Co<sub>3</sub>BO<sub>6</sub> (space group P2<sub>1</sub>, No. 4) by r2SCAN+U → largest atomic moment 2.69 μB, magnetisation 0.00 T, lead of parallel spins over the best other order -15 meV per magnetic atom
Be2AlB2 (space group P63/mmc) by r2SCAN → volume 9 Å³ per atom
CaTiO<sub>2</sub>(OH)<sub>2</sub> (space group Fdd2, No. 43) by r2SCAN+rVV10 → calculated least direct gap 3.19 eV
NbVB<sub>3</sub> (space group Cmcm, No. 63) by r2SCAN → density 6.39 g/cm³, energy above competing phases 9 meV/atom, cohesive energy 6.76 eV/atom, states at Fermi level 0.36 per eV per atom